We ran r²SCAN-D4//ωB97X-D3(BJ) on an intermediate of the gas-phase ligand exchange WOF4 + Al(CH3)2Cl → WOClF3 + Al(CH3)2F (singlet, with both the old and the new bonds) (remark: not checked against measurements) and found that its ΔH(298 K) relative to separated reactants is -102.8 kJ mol⁻¹. We ran ωB97M-V//ωB97X-D3(BJ) on the product complex of the gas-phase silylation Cu(iPr-amd) + Si2Cl6 → Cu(SiCl3) + SiCl3N(C(CH3)(NCH(CH3)2))(CH(CH3)2) (singlet; iPr-amd: N,N'-diisopropylacetamidinate) (remark: not checked against measurements) and found that its ΔH(298 K) relative to separated reactants is -240.6 kJ mol⁻¹. When an intermediate of the gas-phase protolysis Si(CH3)3(N(CH3)2) + HBr → SiBr(CH3)3 + HN(CH3)2 (singlet, whose only reacting bonds are the old Si-N and the new H-N) is calculated with PBE0-D3(BJ)//ωB97X-D3(BJ) (remark: not checked against measurements), the ΔH(298 K) relative to separated reactants is -73.5 kJ mol⁻¹. When an intermediate of the gas-phase ligand exchange Ru(CH3)Cp(CO)2 + AlCl3 → Ru(CH3)Cl(CO)2 + AlCpCl2 (singlet, with both the old and the new bonds) is calculated with ωB97M-V//ωB97X-D3(BJ) (remark: not checked against measurements), the ΔH(298 K) relative to separated reactants is -19.9 kJ mol⁻¹. When the prereaction complex for gas-phase formation of Ti(HCOO)Cl3 and CH4 from Ti(CH3)Cl3 and HCOOH by protonolysis (singlet) is calculated with PW6B95-D3(BJ)//ωB97X-D3(BJ) (remark: not checked against measurements), the ΔH(298 K) relative to separated reactants is -38.9 kJ mol⁻¹. We ran PW6B95-D3(BJ)//ωB97X-D3(BJ) on the reactant complex (RC) for the insertion reaction RhCl3 + SiF2 → Rh(SiClF2)Cl2 in the gas phase (singlet) (remark: not checked against measurements; a ground state's spin is unsure) and found that its ΔH(298 K) relative to separated reactants is -53.9 kJ mol⁻¹. When the post-reaction complex of the ligand exchange Ti(CH3)2Br2 + Al(CH3)3 → Ti(CH3)3Br + Al(CH3)2Br in the gas phase (singlet) is calculated with r²SCAN-D4//ωB97X-D3(BJ) (remark: not checked against measurements), the ΔH(298 K) relative to separated reactants is -37.8 kJ mol⁻¹. We ran PW6B95-D3(BJ)//ωB97X-D3(BJ) on the product complex of the gas-phase abstraction Mo((CH3)3CN)2Cl2 + H → Mo((CH3)3CN)2Cl + HCl (doublet) (remark: not checked against measurements) and found that its ΔH(298 K) relative to separated reactants is -50.8 kJ mol⁻¹. We ran PBE0-D3(BJ)//ωB97X-D3(BJ) on the prereaction complex for gas-phase formation of Ta(CH3O)3Cl2 and CH4 from Ta(CH3O)2(CH3)Cl2 and CH3OH by protonolysis (singlet) (remark: not checked against measurements) and found that its ΔH(298 K) relative to separated reactants is -46.0 kJ mol⁻¹. When the product complex of the gas-phase ligand exchange Ru(C2H5)Cp(CO)2 + TiCl4 → RuCpCl(CO)2 + Ti(C2H5)Cl3 (singlet) is calculated with PW6B95-D3(BJ)//ωB97X-D3(BJ) (remark: not checked against measurements), the ΔH(298 K) relative to separated reactants is 7.2 kJ mol⁻¹. When an intermediate of the gas-phase oxidative addition TaHCp2 + GeH4 → TaH2(GeH3)Cp2 (triplet, with both the old and the new bonds) is calculated with PW6B95-D3(BJ)//ωB97X-D3(BJ) (remark: not checked against measurements; strong spin-orbit coupling is left out), the ΔH(298 K) relative to separated reactants is 69.7 kJ mol⁻¹. When the product complex of the gas-phase ligand exchange PtH2(CH3)Cp + AlH3 → PtH3Cp + AlH2(CH3) (singlet) is calculated with PW6B95-D3(BJ)//ωB97X-D3(BJ) (remark: not checked against measurements), the ΔH(298 K) relative to separated reactants is -120.6 kJ mol⁻¹. When the reactant complex (RC) for the ligand-exchange reaction Ti(CH3)Cl3 + AlH(CH3)2 → TiHCl3 + Al(CH3)3 in the gas phase (singlet) is calculated with ωB97M-V//ωB97X-D3(BJ) (remark: not checked against measurements), the ΔH(298 K) relative to separated reactants is -87.3 kJ mol⁻¹. We ran PW6B95-D3(BJ)//ωB97X-D3(BJ) on the reactant complex of the gas-phase oxidative addition Ir(C2H4)(acac) + CH3OH → IrH(C2H4)(CH3O)(acac) (singlet; acac: acetylacetonate) (remark: not checked against measurements) and found that its ΔH(298 K) relative to separated reactants is -116.8 kJ mol⁻¹. When the reactant complex of the gas-phase ligand exchange MoOCl3 + Al(N(CH3)2)3 → MoO(N(CH3)2)Cl2 + Al(N(CH3)2)2Cl (doublet) is calculated with PW6B95-D3(BJ)//ωB97X-D3(BJ) (remark: not checked against measurements), the ΔH(298 K) relative to separated reactants is -182.6 kJ mol⁻¹. When the encounter complex in the gas-phase silyl-transfer reaction between AlF3 and Si2Cl6 yielding Al(SiCl3)F2 and SiCl3F (singlet) is calculated with ωB97M-V//ωB97X-D3(BJ) (remark: not checked against measurements), the ΔH(298 K) relative to separated reactants is -52.8 kJ mol⁻¹.